formula	space group	case	method	remark	surface formation energy [J m⁻²]
Ga3Tl2Li3K4F18(0001) surface	P-3m1, trigonal	-	DFT-r2SCAN	-	0.40
NaCu5Cd2Ga4	P4/mbm	(111) surface	DFT-r2SCAN	-	0.86
SiSe2	I-43m	(111) surface	DFT-r2SCAN	-	0.43
Pt8V(211) surface	I4/mmm, tetragonal	-	DFT-r2SCAN	-	2.12
SnBeMg15Si15As32(110) surface	P1, triclinic	-	DFT-r2SCAN	-	0.73
Zr4O5N2(001) surface	C2/m, monoclinic	-	DFT-PBEsol	-	0.61
SnIrNb(100) surface	F-43m, cubic	-	DFT-r2SCAN	-	2.45
SrRh2P4	I4/mmm	(110) surface	DFT-r2SCAN	-	0.69
HfYN2(001) surface	P4/mmm, tetragonal	-	DFT-r2SCAN	-	1.37
AlCoSi(100) surface	Pnma, orthorhombic	spin-unpolarized	DFT-r2SCAN	-	1.73
Ti8ZrO6(11-3) surface	P2/m, monoclinic	-	DFT-r2SCAN	-	1.57
IrSbTe(100) surface	P213, cubic	-	r2SCAN+rVV10	-	1.31
TaAgO3(31-1) surface	C2/c, monoclinic	-	DFT-r2SCAN	perhaps lowered by a distortion	0.82
LiCrF6	R-3	(1-11) surface	r2SCAN+U+rVV10	-	0.22
PbHf4Zr3O16	P1	(100) surface	DFT-r2SCAN	may be polar	1.39
NiTbP(10-12) surface	P63/mmc, hexagonal	spin-unpolarized	DFT-r2SCAN	-	1.43